We ran MACE-MPA-0 (machine-learned potential) on trigonal In-Pb compound In4Pb in No. 164 and found that its shear modulus (VRH average) is 4.64 GPa, its Hill-averaged Young's modulus is 13.27 GPa, its C11 is 39.39 GPa, its C12 is 29.51 GPa, its C13 is 26.61 GPa and its C33 is 42.71 GPa.
When tetragonal Ir-Rh-Sn compound IrRhSn4 in No. 123 is calculated with PET-OMat-S (machine-learned potential), the shear modulus (VRH average) is 22.56 GPa, the Hill-averaged Young's modulus is 63.07 GPa, the C11 is 133.2 GPa, the C12 is 90.44 GPa, the C13 is 86.29 GPa and the C33 is 135.5 GPa.
When orthorhombic hafnium tungsten cobalt germanide Hf3WCo2Ge3 in No. 38 is calculated with SevenNet-l3i5 (machine-learned potential), the shear modulus (VRH average) is 47.85 GPa, the Hill-averaged Young's modulus is 131.2 GPa, the Voigt-Reuss-Hill Poisson ratio ν_VRH is 0.370, the isotropic aggregate V_P is 4.364 km s⁻¹, the S-wave velocity of the polycrystalline material is 1.980 km s⁻¹ and the Debye temperature from elastic constants is 264.0 K.
We ran DFT-PBEsol on MnNiSn in P63/mmc and found that its shear modulus (VRH average) is 48.17 GPa, its Hill-averaged Young's modulus is 128.6 GPa, its C11 is 214.9 GPa, its C12 is 140.1 GPa, its C13 is 53.98 GPa and its C33 is 246.3 GPa.
When tetragonal scandium platinum aluminum silicide Sc2PtAl4Si2 in No. 139 is calculated with SevenNet-0 (machine-learned potential), the shear modulus (VRH average) is 25.98 GPa, the Hill-averaged Young's modulus is 72.06 GPa, the C11 is 140.7 GPa, the C12 is 78.97 GPa, the C13 is 94.18 GPa and the C33 is 140.3 GPa.
We ran DFT-PBEsol on tetragonal CsNa2PO4 in No. 121 (on the lattice of CsNa2VO4) and found that its shear modulus (VRH average) is 19.31 GPa, its Hill-averaged Young's modulus is 48.88 GPa, its C11 is 67.06 GPa, its C12 is 24.51 GPa and its C13 is 20.59 GPa.
When tetragonal vanadium iridium silicide V5IrSi2 in No. 115 is calculated with PET-OMat-S (machine-learned potential), the shear modulus (VRH average) is 114.9 GPa, the Hill-averaged Young's modulus is 291.3 GPa, the C11 is 346.4 GPa, the C12 is 164.1 GPa, the C13 is 97.93 GPa and the C33 is 465.9 GPa.
We ran MACE-MPA-0 (machine-learned potential) on tetragonal V-Au-Li compound VAu6Li in No. 123 and found that its shear modulus (VRH average) is 27.97 GPa, its Hill-averaged Young's modulus is 77.13 GPa, its maximum phonon frequency at Γ (simulation cell) is 281.0 1/cm, its Voigt-Reuss-Hill Poisson ratio ν_VRH is 0.379, its isotropic aggregate V_P is 3.102 km s⁻¹ and its S-wave velocity of the polycrystalline material is 1.369 km s⁻¹.
When monoclinic Mn-Ni compound MnNi2 in No. 12 is calculated with MEAM (force field), the shear modulus (VRH average) is 66.74 GPa, the Hill-averaged Young's modulus is 178.1 GPa, the Voigt-Reuss-Hill Poisson ratio ν_VRH is 0.334, the isotropic aggregate V_P is 5.668 km s⁻¹, the S-wave velocity of the polycrystalline material is 2.829 km s⁻¹ and the Debye temperature from elastic constants is 419.4 K.
We ran SevenNet-0 (machine-learned potential) on trigonal Ge3Si2C in No. 156 (remark: doubtful: it relaxed to a cell whose proportions differ from the given one's by over 8%) and found that its shear modulus (VRH average) is 26.24 GPa, its Hill-averaged Young's modulus is 71.64 GPa, its C11 is 107.7 GPa, its C12 is 58.18 GPa, its C13 is 85.48 GPa and its C33 is 175.6 GPa.
We ran PET-OMat-S (machine-learned potential) on tetragonal Cu-Au-In compound Cu2AuIn in No. 123 and found that its shear modulus (VRH average) is 29.63 GPa, its Hill-averaged Young's modulus is 81.47 GPa, its C11 is 148.4 GPa, its C12 is 86.46 GPa, its C13 is 99.32 GPa and its C33 is 115.7 GPa.
We ran MACE-MPA-0 (machine-learned potential) on monoclinic Zr-Ta-Fe compound ZrTaFe7 in No. 8 and found that its shear modulus (VRH average) is 68.36 GPa, its Hill-averaged Young's modulus is 181.0 GPa, its Voigt-Reuss-Hill Poisson ratio ν_VRH is 0.324, its isotropic aggregate V_P is 5.339 km s⁻¹, its S-wave velocity of the polycrystalline material is 2.726 km s⁻¹ and its Debye temperature from elastic constants is 383.8 K.
When tetragonal zinc gallium aluminum selenide ZnGaAlSe4 in No. 82 is calculated with MACE-MPA-0 (machine-learned potential), the shear modulus (VRH average) is 24.08 GPa, the Hill-averaged Young's modulus is 60.56 GPa, the C11 is 61.19 GPa, the C12 is 28.69 GPa, the C13 is 33.00 GPa and the C33 is 63.14 GPa.
When monoclinic potassium lanthanum titanium oxide KLaTi2O6 in No. 12 is calculated with SevenNet-l3i5+D3(BJ) (machine-learned potential), the shear modulus (VRH average) is 35.85 GPa, the Hill-averaged Young's modulus is 95.48 GPa, the Voigt-Reuss-Hill Poisson ratio ν_VRH is 0.332, the isotropic aggregate V_P is 6.268 km s⁻¹, the S-wave velocity of the polycrystalline material is 3.147 km s⁻¹ and the Debye temperature from elastic constants is 409.0 K.
We ran SevenNet-l3i5 (machine-learned potential) on tetragonal manganese germanide Mn5Ge3 in No. 140 and found that its shear modulus (VRH average) is 38.87 GPa, its Hill-averaged Young's modulus is 95.36 GPa, its C11 is 150.1 GPa, its C12 is 57.79 GPa, its C13 is 3.39 GPa and its C33 is 113.5 GPa.
When monoclinic tungsten molybdenum oxide WMo2O8 in No. 12 is calculated with MACE-MPA-0 (machine-learned potential), the shear modulus (VRH average) is 17.77 GPa, the Hill-averaged Young's modulus is 44.80 GPa, the Voigt-Reuss-Hill Poisson ratio ν_VRH is 0.260, the isotropic aggregate V_P is 3.582 km s⁻¹, the S-wave velocity of the polycrystalline material is 2.039 km s⁻¹ and the Debye temperature from elastic constants is 258.5 K.